| Crystal | System | Method | Remark | C_Q(¹⁷O) [MHz] | η (EFG) |
|---|---|---|---|---|---|
| In-Zn-O in the amorphous phase (In:Zn at. ratio 1:1) | O atom (bonded to 4 In; 2.54 Å from the defect) at an O vacancy holding two H (charge +2; as one H on metal and a hydroxyl; the missing O was bonded to 3 In and 1 Zn; nearest metals Zn at 1.9 Å, In at 2.2 Å, In at 2.2 Å, In at 2.7 Å and Zn at 3.3 Å) | r2SCAN meta-GGA | such values missed their lab check; a learned potential made the glass; the structure isn't a minimum in HSE06 | 2.37 | 0.87 |